DFT results

According to RPBE, the (100) facet of quadruple perovskite Ru4Cu3LaO12 has a hydrogen adsorption energy calculated with the RPBE functional of -0.86 eV, a RPBE E_ad(CH3) of 0.60 eV and an energy of adsorption of H minus that of CH3 using the Hammer–Hansen–Nørskov revised PBE (RPBE) functional of -1.45 eV.

At the RPBE level, the (111) facet of fluorite-type cobalt disilicide shows a hydrogen adsorption energy calculated with the RPBE functional of -0.38 eV, a sulfur adsorption energy calculated with the RPBE functional of -0.71 eV and a RPBE adsorption energy of H relative to that of S of 0.33 eV.

According to RPBE, the (001) facet of In6Ba11O3 (I4/mcm) has a hydrogen adsorption energy calculated with the RPBE functional of -0.49 eV.

At the RPBE level, the (010) facet of ZnAu11La (C2/m) shows a hydrogen adsorption energy calculated with the RPBE functional of 0.16 eV, a chlorine adsorption energy calculated with the RPBE functional of -0.33 eV and a RPBE adsorption energy of H relative to that of Cl of 0.49 eV.

According to RPBE, the (110) surface of B2 MnNi (Pm-3m) has a hydrogen adsorption energy calculated with the RPBE functional of -0.44 eV, a RPBE E_ad(OH) of -0.54 eV and an energy of adsorption of H minus that of OH using the Hammer–Hansen–Nørskov revised PBE (RPBE) functional of 0.09 eV.

At the RPBE level, the (10-13) facet of GaNi3Nb2 (P63/mmc) (slab: large) shows a hydrogen adsorption energy calculated with the RPBE functional of -0.622 eV.

According to RPBE, the (011) facet of Ni2Co2MgY (Imm2) has a hydrogen adsorption energy calculated with the RPBE functional of -0.71 eV, a RPBE E_ad(NH2) of -1.10 eV and an energy of adsorption of H minus that of NH2 using the Hammer–Hansen–Nørskov revised PBE (RPBE) functional of 0.39 eV.

According to RPBE, the (110) facet of ordered Mg0.5Zn0.5Ag (Fm-3m) (remark: relaxed again to a volume 8% larger than its try's) has a hydrogen adsorption energy calculated with the RPBE functional of 0.213 eV, a RPBE E_ad(CO) of -0.18 eV and an energy of adsorption of H minus that of CO using the Hammer–Hansen–Nørskov revised PBE (RPBE) functional of 0.39 eV.

According to RPBE, Zr15N16 (P-1) has a hydrogen adsorption energy calculated with the RPBE functional of -0.03 eV.

At the RPBE level, the (010) surface of Tl2CdTe2 (Ibam) (remark: relaxed again to a volume 15% larger than its try's) shows a hydrogen adsorption energy calculated with the RPBE functional of 1.63 eV.

At the RPBE level, the (11-21) surface of PrNiIn (P-62m) shows a hydrogen adsorption energy calculated with the RPBE functional of -0.57 eV.

At the RPBE level, the (100) surface of antiperovskite MgCo3C (Pm-3m) (slab: large) shows a hydrogen adsorption energy calculated with the RPBE functional of -0.45 eV.

At the RPBE level, the (10-10) facet of Ni12Y2Sb7 (P-6) shows a hydrogen adsorption energy calculated with the RPBE functional of -0.53 eV, a sulfur adsorption energy calculated with the RPBE functional of -2.05 eV and a RPBE adsorption energy of H relative to that of S of 1.52 eV.

According to RPBE, the (101) surface of Pt3Ge (I4/mcm) (slab: large) has a hydrogen adsorption energy calculated with the RPBE functional of -0.43 eV, an oxygen adsorption energy calculated with the RPBE functional of 1.46 eV and a RPBE adsorption energy of H relative to that of O of -1.90 eV.

At the RPBE level, the (310) facet of Co4Fe (I4/m) shows a hydrogen adsorption energy calculated with the RPBE functional of -0.41 eV, a nitrogen adsorption energy calculated with the RPBE functional of -0.29 eV and a RPBE adsorption energy of H relative to that of N of -0.119 eV.

According to RPBE, the (0001) surface of Bi2Sn2S5 (P-3m1) has a hydrogen adsorption energy calculated with the RPBE functional of 1.00 eV.